Simulation summary

Task: estimate the SevenNet-l3i5 (machine-learned potential) result for a (001) slab of bct elemental tin in I4/mmm (16.9 Å thick film).
Answer: surface formation energy 0.21 J/m²
Measurements on Sn (I41/amd) find a mean surface energy of 0.685 J/m² (at the melting point).

Q: What does PET-OMAD-S (machine-learned potential) give for the (10-10) surface of Y4PdAg2Ga in R-3m (7.2 Å film)?
A: The surface formation energy is 1.14 J/m².

Q: What does SevenNet-l3i5 (machine-learned potential) give for the (101) surface of Ta4CoP in P4/mcc (7.7 Å film)?
A: The surface formation energy is 2.15 J/m².

Task: estimate the DFT-HSE06 result for a (010) slab of CoLaC in P2_1/c (9.4 Å thick film) (remark: doubtful: it includes the strain energy of another functional's geometry).
Answer: surface formation energy 1.20 J/m²

Task: estimate the DFT-HSE06 result for a (100) slab of NbSiSb in P4/nmm (5.4 Å thick film) (remark: doubtful: it includes the strain energy of another functional's geometry).
Answer: surface formation energy 1.89 J/m²

Q: What does HSEsol give for the (110) surface of MgTiTa in P4/nmm (4.6 Å film) (remark: doubtful: it includes the strain energy of another functional's geometry)?
A: The surface formation energy is 1.87 J/m².

Q: What does SCAN+rVV10 give for the (100) surface of ScIn4N5 in I4/m (14.6 Å film) (remark: doubtful: it includes the strain energy of another functional's geometry)?
A: The surface formation energy is 1.49 J/m².

Q: What does DFT-PBEsol give for a (100) slab of In2Cu3Pd4 in C2/m (8.0 Å thick film)?
A: The surface formation energy is 1.54 J/m².

Q: What does PET-MAD-S 1.6 (machine-learned potential) give for the (001) surface of Sr2Ga2Ge in C2/m (10.5 Å film)?
A: The surface formation energy is 0.72 J/m².

Q: What does DFT-HSE06 give for a (100) slab of NaRbSe in P4/nmm (7.2 Å thick film)?
A: The surface formation energy is 0.36 J/m².

Q: What does DFT-HSE06 give for a (100) slab of PbAgSeF in P4/nmm (4.1 Å thick film)?
A: The surface formation energy is 0.29 J/m².

Task: estimate the SevenNet-0 (machine-learned potential) result for a (100) slab of GaZn2NO2 in Cmc2_1 (9.6 Å thick film).
Answer: surface formation energy 0.67 J/m²

Task: estimate the HSEsol result for the (110) surface of PtPd4Cu4 in I4/mmm (11.4 Å film) (remark: doubtful: it includes the strain energy of another functional's geometry).
Answer: surface formation energy 1.68 J/m²

Task: estimate the HSEsol result for a (100) slab of Ni5Pt4 in I4/mmm (15.6 Å thick film) (remark: doubtful: it includes the strain energy of another functional's geometry).
Answer: surface formation energy 1.71 J/m²

Task: estimate the r2SCAN+SOC result for a (10-10) slab of Pt3SrSi2 in P6_3/mmc (10.9 Å thick film) (remark: doubtful: it includes the strain energy of another functional's geometry).
Answer: surface formation energy 1.54 J/m²

Task: estimate the r2SCAN+rVV10 result for a (110) slab of SnPdMgLi in F-43m (9.1 Å thick film) (remark: doubtful: it includes the strain energy of another functional's geometry).
Answer: surface formation energy 1.03 J/m²

Task: estimate the DFT-PBEsol result for a (100) slab of RuWO4 in Cmmm (13.5 Å thick film).
Answer: surface formation energy 1.41 J/m²

Q: What does LDA (VWN) give for a (110) slab of Al2CuNi in P4/mmm (4.1 Å thick film) (remark: doubtful: it includes the strain energy of another functional's geometry)?
A: The surface formation energy is 1.61 J/m².

Q: What does r2SCAN+D3(BJ) give for the (110) surface of Rh8Cu in I4/mmm (11.3 Å film)?
A: The surface formation energy is 3.03 J/m².

Q: What does r2SCAN+rVV10 give for a (001) slab of CuNi2 in I4_1/amd (10.5 Å thick film) (remark: doubtful: it includes the strain energy of another functional's geometry)?
A: The surface formation energy is 2.44 J/m².

Q: What does DFT-HSE06 give for a (100) slab of Ga2AuPd2 in P4/mbm (10.7 Å thick film) (remark: doubtful: it includes the strain energy of another functional's geometry)?
A: The surface formation energy is 1.42 J/m².

Task: estimate the DFT-HSE06 result for a (10-10) slab of AuMgBa in P-62m (14.0 Å thick film) (remark: doubtful: it includes the strain energy of another functional's geometry).
Answer: surface formation energy 0.56 J/m²

Task: estimate the DFT-PBEsol result for a (010) slab of AuPd5 in Cmmm (11.7 Å thick film).
Answer: surface formation energy 1.95 J/m²

Q: What does PET-OMat-S+D3(BJ) (machine-learned potential) give for the (10-10) surface of Sr3P2 in P-3m1 (13.2 Å film)?
A: The surface formation energy is 1.17 J/m².

Task: estimate the DFT-PBEsol result for a (11-20) slab of ordered Cd0.8Zn0.2S0.8Se0.2 in R3m (4.1 Å thick film).
Answer: surface formation energy 0.35 J/m²

Task: estimate the HISS result for a (110) slab of ZnSr2PAs in Cmc2_1 (16.3 Å thick film) (remark: doubtful: it includes the strain energy of another functional's geometry).
Answer: surface formation energy 0.94 J/m²

Task: estimate the SG4 result for a (11-20) slab of SnPb3S3Se in R3m (10.4 Å thick film) (remark: doubtful: it includes the strain energy of another functional's geometry).
Answer: surface formation energy 0.40 J/m²

Q: What does DFT-HSE06 give for a (001) slab of Mo6W3NbTa2 in Immm (6.7 Å thick film) (remark: doubtful: it includes the strain energy of another functional's geometry)?
A: The surface formation energy is 3.47 J/m².

Q: What does MACE-MPA-0 (machine-learned potential) give for the (100) surface of Rb4KI5 in I4/mmm (10.2 Å film)?
A: The surface formation energy is 0.18 J/m².

Task: estimate the HISS result for a (100) slab of IrRb4O4 in I4/m (12.2 Å thick film) (remark: not the ground state; doubtful: it includes the strain energy of another functional's geometry).
Answer: surface formation energy 0.47 J/m²

Q: What does PET-OMat-S (machine-learned potential) give for a (101) slab of Au3Pd4Ti4 in I4/mmm (9.9 Å thick film)?
A: The surface formation energy is 1.93 J/m².

Q: What does HISS give for a (100) slab of InMg2NaSe4 in I-42m (9.4 Å thick film) (remark: doubtful: it includes the strain energy of another functional's geometry)?
A: The surface formation energy is 0.63 J/m².